Computed values

the reaction SiH4* + Br* → SiH3* + HBr* on Sc/Si-terminated ScSi(010) (axes c < a < b) by rev-vdW-DF2 (remark: this method missed its lab check) -> activation barrier from the separately adsorbed reactants 2.39 eV
beta-trisilicon tetranitride (space group P6_3/m), H-on-N substitution (HN), H_N on the 2c site (3-fold axis), q = -2, relaxed to H_i beside V_N, phonon–carrier scattering neglected, 1e20 cm^-3 by HSE06 (partly with r2SCAN force constants) + T-matrix and Boltzmann transport (remark: the same calculation in r2SCAN missed its lab check on dopants that give free carriers; this method makes the pure crystal's conductivity far too high; rough, as an atom is too loosely held to be harmonic) -> mean phonon-defect scattering rate from the mass change alone (2 THz) 0.026 ns⁻¹, mean phonon-defect scattering rate from the mass change alone (3 THz) 0.17 ns⁻¹, mean phonon-defect scattering rate from the mass change alone (4 THz) 0.33 ns⁻¹, mean phonon-defect scattering rate from the mass change alone (6 THz) 2.1 ns⁻¹, mean phonon-defect scattering rate from the mass change alone (8 THz) 9.4 ns⁻¹, mean phonon-defect scattering rate from the mass change alone (12 THz) 16 ns⁻¹